First-principles data

Cu8PdSc3 [P3m1, #156]
functional: HISS
electronic density of states near the Fermi level (within about 0.4 eV): 0.441 states/eV per atom

Pd9HfMg2 [P4/mmm, #123]
functional: WC
electronic density of states near the Fermi level (within about 0.4 eV): 0.802 states/eV per atom

β-MoB2 [R-3m], Zn substituting for Mo, 1 in 8
functional: r2SCAN
electronic density of states near the Fermi level (within about 0.4 eV): 0.226 states/eV per atom

Mo5Nb7 [Cmmm, #65], substitutional vanadium on the Mo site (next to 4 Mo and 4 Nb), 1/10 substitution
functional: HSE06
electronic density of states near the Fermi level (within about 0.4 eV): 0.754 states/eV per atom

titanium trialuminide (TiAl3) [I4/mmm, #139], substitutional Zr on the Ti site (Zr_Ti) (site 1 of 2), with 12.5% zirconium
functional: mBEEF
electronic density of states near the Fermi level (within about 0.4 eV): 0.362 states/eV per atom

RhRu3Zr4 [Amm2, #38]
functional: HSE06
electronic density of states near the Fermi level (within about 0.4 eV): 0.452 states/eV per atom

Sr2CuPd [Cm]
functional: PBEsol
electronic density of states near the Fermi level (within about 0.4 eV): 0.583 states/eV per atom
mixing energy relative to SrCu and SrPd in the R-3m structure: -60.72 meV per atom

Co4Ir4Nb3Ti [Imm2, #44]
functional: r2SCAN
electronic density of states near the Fermi level (within about 0.4 eV): 0.675 states/eV per atom
mixing energy relative to NbIrCo and TiIrCo in the P63/mmc structure: -5.458 meV per atom

InIrSr2O6 [C2/m, #12], neutral Sr-site vacancy (V_Sr), supercell of 30 atoms
functional: r2SCAN
remark: doubtful
electronic density of states near the Fermi level (within about 0.4 eV): 0.265 states/eV per atom
spin polarization near the Fermi level: -95.98 %
total magnetic moment per cell: 8 Bohr magnetons

NiRuGe4 [Fmmm, #69]
functional: HSE06
electronic density of states near the Fermi level (within about 0.4 eV): 0.320 states/eV per atom

dimagnesium silicide (Mg2Si) [P-62m, #189], neutral antisite Mg on the Si sublattice (Mg_Si) (site 1 of 2), supercell of 54 atoms
functional: MS2
electronic density of states near the Fermi level (within about 0.4 eV): 0.241 states/eV per atom

copper monoxide (CuO) [P42/mmc, #131]
functional: r2SCAN
electronic density of states near the Fermi level (within about 0.4 eV): 0.569 states/eV per atom

ZrV2Ga4 [I4/mmm], Sc substituting for Zr, 1 in 4
functional: HSE06
electronic density of states near the Fermi level (within about 0.4 eV): 0.317 states/eV per atom

Rb2IrF6 [Fm-3m]
functional: optB88-vdW
remark: doubtful: the average over energy may be far from the value at the Fermi level itself, and can even change the other way
electronic density of states near the Fermi level (within about 0.4 eV): 0.612 states/eV per atom
spin polarization near the Fermi level: -50.54 %

BiIn2Pt9 [P4/mmm, #123], neutral Pt-site vacancy (V_Pt) (site 2 of 4), supercell of 24 atoms
functional: r2SCAN
electronic density of states near the Fermi level (within about 0.4 eV): 0.452 states/eV per atom

GaIr6Ru [P4/mmm, #123], substitutional Ge on the Ga site (Ge_Ga), 1/4 substitution
functional: r2SCAN+SOC
electronic density of states near the Fermi level (within about 0.4 eV): 0.675 states/eV per atom

Co8NbZr3 [R3m, #160], substitutional Ta on the Zr site (Ta_Zr) (next to 12 Co, 1 Nb and 3 Zr), with 16.7% tantalum
functional: PBEsol
electronic density of states near the Fermi level (within about 0.4 eV): 1.318 states/eV per atom

Ge2SbSe3 [P-1], In substituting for Ge (3-fold site), 1 in 12
functional: rVV10
electronic density of states near the Fermi level (within about 0.4 eV): 0.254 states/eV per atom

L12 SnPt3 [Pm-3m, #221], substitutional W on the Sn site (W_Sn), 1/8 substitution
functional: optB88-vdW
electronic density of states near the Fermi level (within about 0.4 eV): 0.480 states/eV per atom

Zr3HfSe4Te4 [Cm, #8], substitutional Sb on the Te site (Sb_Te) (site 4 of 4), with 6.25% antimony
functional: HSE06+D3(BJ)
electronic density of states near the Fermi level (within about 0.4 eV): 0.116 states/eV per atom

ZnSrSb2 [P4/nmm, #129], substitutional K on the Sr site (K_Sr), 1/8 substitution
functional: MS1
electronic density of states near the Fermi level (within about 0.4 eV): 0.228 states/eV per atom

PtNi3Pd2Si4 [Amm2, #38]
functional: LDA
electronic density of states near the Fermi level (within about 0.4 eV): 0.196 states/eV per atom

SnZn6Ag6 [C2/m, #12]
functional: HSE12
electronic density of states near the Fermi level (within about 0.4 eV): 0.213 states/eV per atom

PdFe2Nb8Sb4 [C2, #5], substitutional Hf on the Nb site (Hf_Nb), 1/16 substitution
functional: r2SCAN+SOC
electronic density of states near the Fermi level (within about 0.4 eV): 0.697 states/eV per atom

A15 CoV3, substitutional Li on the Co site (Li_Co), 1/8 substitution
functional: PBEsol
electronic density of states near the Fermi level (within about 0.4 eV): 1.064 states/eV per atom

Cu2La2O5 [Pbam, #55]
functional: AM05
electronic density of states near the Fermi level (within about 0.4 eV): 0.251 states/eV per atom

InAuPt6 [P4/mmm, #123], substitutional Ga on the Pt site (Ga_Pt) (next to 4 Au and 8 Pt), 1/24 substitution
functional: r2SCAN
electronic density of states near the Fermi level (within about 0.4 eV): 0.789 states/eV per atom

Ag3Au2La3 [P31m, #157], substitutional Li on the Au site (Li_Au), 1/6 substitution
functional: r2SCAN+SOC
electronic density of states near the Fermi level (within about 0.4 eV): 0.756 states/eV per atom

Cu3BaO4 [Cmmm, #65], substitutional Ti on the Cu site (Ti_Cu) (site 1 of 2), 1/12 substitution
functional: PBEsol
electronic density of states near the Fermi level (within about 0.4 eV): 0.313 states/eV per atom
spin polarization near the Fermi level: -7.09 %
total magnetic moment per cell: 4.319 Bohr magnetons

Ni6InSn [P-6m2], neutral B interstitial, 24-atom cell
functional: r2SCAN
electronic density of states near the Fermi level (within about 0.4 eV): 0.708 states/eV per atom

Ti5Sc3N8 [R-3m, #166], substitutional O on the N site (O_N) (next to 3 Sc and 3 Ti), with 12.5% oxygen
functional: LDA
electronic density of states near the Fermi level (within about 0.4 eV): 0.378 states/eV per atom

CaPd7 [Fm-3m], Au substituting for Pd (next to 12 Pd), 1 in 28
functional: SCAN+rVV10
electronic density of states near the Fermi level (within about 0.4 eV): 1.099 states/eV per atom